Task: estimate the PBEsol result for TiCrPSb [P3m1] (at 2 GPa).
Answer: lattice parameter a 3.532 Å, cell parameter along the c axis 6.197 Å, mass per unit volume 6.264 g/cm³, mean nearest-neighbour distance 2.473 Å and average Cr-site bond length (7 nearest neighbors) 2.530 Å

Task: estimate the PBE result for TaTiSiGe [Pmmm] (-1% biaxial strain in the (010) plane).
Answer: lattice parameter a 3.575 Å, cell length b 4.697 Å, cell parameter along the c axis 7.498 Å, mass per unit volume 8.691 g/cm³, mean nearest-neighbour distance 2.575 Å and shortest Si nearest-neighbour distance 2.562 Å

Task: estimate the PBEsol result for PdTiSi2 [Pmc21] (+1.5% biaxial strain in the (001) plane).
Answer: lattice parameter a 3.787 Å, cell length b 4.829 Å, cell parameter along the c axis 6.392 Å, mass per unit volume 5.979 g/cm³, mean nearest-neighbour distance 2.463 Å and shortest Si nearest-neighbour distance 2.456 Å

Q: What does PBE give for SrFe4Sb12 [Im-3]?
A: The lattice parameter a is 9.219 Å.
When SrFe4Sb12 (Im-3) is measured, a = 9.181 Å (filled skutterudite).